Computed values

Task: estimate the r2SCAN+rVV10 result for cluster of 5 Cu atoms on Ta(110) (most favorable stacked or standing-up configuration).
Answer: shortest Cu-Cu distance within the cluster 2.35 Å, shortest distance to a surface Ta atom 2.55 Å, net Bader charge on the cluster -1.61 e, net Hirshfeld spin moment on the cluster 0.0 μB and adhesion energy against the free cluster frozen in this shape (positive if bound) 11.51 eV

Q: What does r2SCAN+rVV10 give for Cu3 cluster adsorbed on monolayer MoTe2 (energetically preferred flat adsorption geometry)?
A: The shortest Cu-Cu distance within the cluster is 2.31 Å, the shortest distance to a surface Te atom is 2.48 Å, the net Bader charge on the cluster is 0.26 e, the net Hirshfeld spin moment on the cluster is 0.0 μB and the adhesion energy against the free cluster frozen in this shape (positive if bound) is 2.54 eV.